DFT results

formula  symmetry  system  theory  strain energy Es [meV/atom]  mean biaxial stress (tension positive) [GPa]
KNa2YCl6  R3  +3% biaxial strain in the (0001) plane  r²SCAN  4.600  0.959